First-principles data

α-cristobalite SiO$_{2}$(101) surface with 4.9 NH$_{2}$ groups per nm², reaction N-H* + Hf(MeCp)2Me(OMe) → N-Hf(MeCp)2Me* + MeOH (Hf(MeCp)2Me(OMe) = methoxo(methyl)bis(methylcyclopentadienyl)hafnium), A = 1.63 nm² per cell by r²SCAN+rVV10 (remark: not checked against measurements; the gaseous product is hardly bound there; the slab has a lower form; the surface is metastable, as it has a lower form) -> adsorbed-product state energy with respect to the isolated reactants 0.25 eV
amorphous HfO2 with 6.7 OH per nm², carrying the product of O-H* + Ru(PhEt)(Et-chd) → O-Ru(PhEt)(Et-chd·H)*, reaction Ru(PhEt)(Et-chd·H)* + H2 → Ru(Et-chd·H)(H2)* + PhEt (with further changes of bonds), 1.19 nm² cell by optB88-vdW//r²SCAN+rVV10 (remark: not checked against measurements; one patch of a glass that a learned potential made; other bonds change too; the precursor's own reaction is doubtful) -> adsorbed-product state energy with respect to the isolated reactants -0.11 eV, net reaction energy with reactants and products at infinite separation 0.20 eV, E$_{des}$ of the gaseous product 0.31 eV
clean TiN (100) facet, reaction [C6H5N]H* + AlHMe2 → [C6H5N]AlHMe* + CH4 (AlHMe2 = hydridodimethylaluminium) at a full inhibitor layer of aniline (bound by aniline → C6H6N* + ½ H2; 4.5 per nm²), A = 1.78 nm² per cell by optB88-vdW//r²SCAN+rVV10 (remark: not checked against measurements) -> adsorbed-product state energy with respect to the isolated reactants -1.03 eV, net reaction energy with reactants and products at infinite separation -1.11 eV